First-principles data

## oxygen vacancy near the a-Al$_2$O$_3$/a-SiO$_2$ interface, at a depth of 2.6 Å in amorphous Al$_2$O$_3$ from interface 1, 3-fold coordinated by Al
DFT-HSE06 results
remark: one site in one model; a metastable level; the glass itself may hold the carrier; not converged with the cell's size; this method missed its lab check; includes rebonding
energy of the vertical -2 → -1 charge transition level measured from the valence band edge of amorphous Al$_2$O$_3$: 2.94 eV
Franck-Condon shift in the final state of the -2 → -1 charge transition: 1.98 eV
1D configuration coordinate offset ΔQ, charge states -1/-2: 10.4 amu^½ Å